Computed values

Q: What does DFT-r2SCAN give for Sc3MgN (Pm-3m)?
A: The crystal density is 3.13 g/cc, the energy relative to competing phases is -4 meV/atom, the cohesive energy (E_coh) is 4.62 eV per atom and the D(EF) is 0.77 per eV per atom.

Task: estimate the rev-vdW-DF2 result for IIrNd (No. 166).
Answer: crystal density 8.29 g/cc, energy relative to competing phases -10 meV/atom and D(EF) 0.30 per eV per atom